NiCa$_{3}$Ba [Pm-3m]; r²SCAN; unscreened plasma energy of free electrons: 2.45 eV; lowest plasmon: 4.77 eV; width of clear window above plasmon: 0.00 eV; plasmonic quality −ε1/ε2 at 633 nm: 0.47; sunlight absorbed by an opaque piece: 46 %; daylight through a 10 nm film: 43 %
ZnCu$_{5}$ [P-62m]; r²SCAN; unscreened plasma energy of free electrons: 8.66 eV; least unscreened plasma energy over polarisations: 8.49 eV; lowest plasmon: 12.92 eV; plasmonic quality −ε1/ε2 at 633 nm: 1.7; sunlight absorbed by an opaque piece: 20 %; daylight through a 10 nm film: 33 %
BaPdAu [P-6m2]; r²SCAN; unscreened plasma energy of free electrons: 4.03 eV; least unscreened plasma energy over polarisations: 2.57 eV; lowest plasmon: 20.05 eV; interband onset: 0.55 eV; sunlight absorbed by an opaque piece: 57 %; daylight through a 10 nm film: 39 %
IrCo$_{3}$Hf$_{2}$ [R-3m]; r²SCAN; unscreened plasma energy of free electrons: 2.78 eV; least unscreened plasma energy over polarisations: 2.50 eV; lowest plasmon: 17.83 eV; sunlight absorbed by an opaque piece: 39 %; daylight through a 10 nm film: 16 %; width of hyperbolic range: 0.00 eV
CaAg3Rh4O12 [Im-3]; r²SCAN; unscreened plasma energy of free electrons: 1.12 eV; sunlight absorbed by an opaque piece: 63 %; daylight through a 10 nm film: 43 %; mean interband ε2 from 800 to 2500 nm: 12
Mg4Pt2Cu [R-3m]; r²SCAN; unscreened plasma energy of free electrons: 5.63 eV; least unscreened plasma energy over polarisations: 4.69 eV; lowest plasmon: 7.22 eV; plasmonic quality −ε1/ε2 at 633 nm: 1.2; sunlight absorbed by an opaque piece: 28 %; daylight through a 10 nm film: 30 %
OsDy$_{3}$ [Pnma]; r²SCAN; unscreened plasma energy of free electrons: 2.11 eV; lowest plasmon: 13.27 eV; sunlight absorbed by an opaque piece: 44 %; daylight through a 10 nm film: 22 %; width of hyperbolic range: 0.00 eV; mean interband ε2 from 800 to 2500 nm: 38
Zn$_{2}$AgRu [P4/mmm]; r²SCAN; unscreened plasma energy of free electrons: 4.67 eV; least unscreened plasma energy over polarisations: 3.98 eV; lowest plasmon: 13.15 eV; sunlight absorbed by an opaque piece: 48 %; daylight through a 10 nm film: 32 %; width of hyperbolic range: 0.00 eV
PtV$_{3}$Nb$_{2}$ [P6$_{3}$/mmc]; r²SCAN; unscreened plasma energy of free electrons: 3.10 eV; least unscreened plasma energy over polarisations: 2.80 eV; lowest plasmon: 9.66 eV; sunlight absorbed by an opaque piece: 38 %; daylight through a 10 nm film: 14 %; width of hyperbolic range: 0.00 eV
Rh$_{2}$Ba$_{2}$Si [C2/c]; r²SCAN; unscreened plasma energy of free electrons: 2.82 eV; least unscreened plasma energy over polarisations: 1.89 eV; lowest plasmon: 10.44 eV; sunlight absorbed by an opaque piece: 49 %; daylight through a 10 nm film: 29 %; width of hyperbolic range: 0.00 eV
ZrTiCu [I4mm]; r²SCAN; unscreened plasma energy of free electrons: 3.46 eV; least unscreened plasma energy over polarisations: 2.94 eV; lowest plasmon: 15.63 eV; sunlight absorbed by an opaque piece: 39 %; daylight through a 10 nm film: 14 %; width of hyperbolic range: 0.00 eV
Ru$_{4}$EuLaSi$_{4}$ [P4/mmm]; r²SCAN; unscreened plasma energy of free electrons: 3.59 eV; least unscreened plasma energy over polarisations: 3.19 eV; lowest plasmon: 16.13 eV; sunlight absorbed by an opaque piece: 50 %; daylight through a 10 nm film: 29 %; width of hyperbolic range: 0.00 eV